The (Va_N + Mn_Ga) complex in wurtzite GaN (P63mc) (lowest-energy configuration for each charge state) was studied in DD-r2SCAN (remark: not checked against measurements), where its acceptor level (0/−) above E_v equals 3.30 eV, its pressure coefficient of ε(0/-1) − E_V equals -7 meV/GPa and its rate of change with pressure of E_C − E_T for the (0/-1) level equals 44 meV/GPa.
Within ωB97M-V//ωB97X-D3(BJ), the gas-phase dissociation PCl2(hmds)⁻ → PCl2 + hmds⁻ (hmds: bis(trimethylsilyl)amido) (remark: not checked against measurements) is found to have an energy of dissociation at 0 K of 2.21 eV.
An O atom (neighbours Ga at 1.88 Å (which has 4 O), Ga at 1.88 Å (4 O), Ga at 1.94 Å (4 O)) in amorphous In-Ga oxide (In:Ga = 1:5) (defect-free, quenched sample 5, 1 eV broadening, energy scale calibrated to ZnO's measured peak) was studied in r2SCAN with a full core hole (remark: not checked against measurements; a learned potential made the glass), where its O K-edge absorption cross section at the 1st of 3 peaks equals 1.21 Mb, its oxygen K-edge photoabsorption cross section at peak 2 of 3 equals 1.10 Mb and its oxygen K-edge X-ray absorption cross section at peak 3 of 3 equals 0.55 Mb.
Within r2SCAN+rVV10, the etch step (*O)3SiF + H2O(g) → (*O)2SiF(OH) + *OH (H2O breaking the Si-O back bond; biaxially strained by +2%) on (101) surface of α-cristobalite SiO2 with a single-silanol density of 4.9 nm⁻² (in-plane cell area of 1.70 nm²) (remark: charges from the smooth valence density) is found to have a total Bader charge of the gas-derived atoms at the transition state of -0.04 e and a Σq_Bader (gas-derived atoms, products adsorbed) of -0.08 e.
Within LAK on r2SCAN geometries, an O atom (bonded to 2 In and 1 Zn; to 2 In and 2 Zn without the defect; 3.45 Å from the defect) at an O vacancy (charge +2; the missing O was bonded to 3 In; nearest metals In at 2.1 Å, In at 2.5 Å, In at 2.8 Å, Zn at 3.0 Å and Zn at 3.3 Å) in amorphous In-Zn oxide (In:Zn = 2:1) (remark: such values missed their lab check; a learned potential made the glass; includes a lasting rearrangement of the glass) is found to have a ¹⁷O quadrupolar coupling constant C_Q of 4.55 MHz.
Within r2SCAN+rVV10 on r2SCAN geometries, sp²-bonded a-BN with one extra Al atom (averaged over the lowest-energy site in each cell) (remark: not checked against measurements; the glass is a bond-switching model; charge or spin leaves the guest in some cells; an electronic state is unsure; a charge between them is left out, as it didn't stay on the guest; inside a band) is found to have a transition level (3+/+) above E_v of -0.83 eV.
Al on Si's site next to Cl on C's site in 4H-SiC (P63mc) (4H polytype, charge +1, spin 1/2, on the hexagonal site of C and the hexagonal site of Si, about Cs symmetry, nucleus: Si with 3 C at 1.83 Å, 1 Cl at 2.48 Å and 3 Si at 2.62 to 2.64 Å, with the most spin) was studied in DD-PBE0 on HSE06 geometries (remark: the isotropic part lacks core polarization), where its isotropic hyperfine interaction with the ²⁹Si nucleus equals -101 MHz and its anisotropic part b of the silicon-29 hyperfine interaction (where A∥ = a + 2b) equals -42.5 MHz.
the reaction HI* → H* + I* on Mo(110) precovered with 2.3 acac per nm² (1.75 nm² cell, acac: acetylacetonate) was studied in RPBE//rev-vdW-DF2 (remark: not checked against measurements; the layer rearranges into a higher form than its reference, and a lower one may exist; the layer has a lower arrangement that the search missed), where its reaction energy at infinite separation of the adsorbed species equals -2.41 eV.
One impact of a neutral 5 eV Cl atom on pristine Ru(0001) (incidence ⊥ surface, top-layer Ru 0.77 Å off the incident axis, another Ru 1.30 Å off it at depth 2.0 Å, slab T = 0 K, depth from the top host atom (+ below, − above)) was studied in r2SCAN molecular dynamics (remark: the total energy wasn't well conserved; one trajectory, not a mean), where its kinetic energy (KE) of the substrate atoms at a simulation time of 1.3 fs equals 0.00 eV, its kinetic energy (KE) of the substrate atoms at a simulation time of 11.3 fs equals 0.01 eV, its kinetic energy (KE) of the substrate atoms at a simulation time of 20.7 fs equals 0.01 eV, its kinetic energy (KE) of the substrate atoms at a simulation time of 31.6 fs equals 0.82 eV, its kinetic energy (KE) of the substrate atoms at a simulation time of 33.6 fs equals 1.49 eV and its kinetic energy (KE) of the substrate atoms at a simulation time of 48.2 fs equals 2.77 eV.
The (C_i + Ge_C) complex in diamond (C) (charge -1, spin 1/2, about Cs symmetry, nucleus: C with 4 C at 1.50 to 1.56 Å, 2.17 Å from the atom with the most spin, mean of 2 alike) was studied in r2SCAN on HSE06 geometries (remark: in a test radical the isotropic part was over 25% off the all-electron value), where its ¹³C Fermi contact term a equals 46.2 MHz and its b(¹³C) (where A∥ = a + 2b) equals 3.77 MHz.
Within r2SCAN on HSE06 geometries, Si on Al's site next to Zr on Al's site in wurtzite AlN (P63mc) (charge 0, spin 1, about C1 symmetry, nucleus: Al with 4 N at 1.83 to 1.90 Å, 3.21 Å from the atom with the most spin) is found to have an e²qQ/h of ²⁷Al of -3.93 MHz and a Voronoi spin population of the atom of 0.016 electrons.
Within DFT (r2SCAN), a Ga atom (neighbours O at 1.81, 1.82 and 1.84 Å; H at 1.59 Å; nearest metal Ga at 3.04 Å; 1.59 Å from the defect) at an O vacancy holding two H (charge 0; as two H on metals; the missing O was bonded to 3 Ga; nearest metals Ga at 1.7 Å, Ga at 1.9 Å, Ga at 2.0 Å, Ga at 3.2 Å and Zn at 3.2 Å) in amorphous ternary oxide containing gallium and zinc in a mole ratio of 5 to 1 (remark: such values missed their lab check; a learned potential made the glass; includes a lasting rearrangement of the glass) is found to have a gallium-71 quadrupolar coupling C_Q of 13.0 MHz and a quadrupolar asymmetry of 0.79.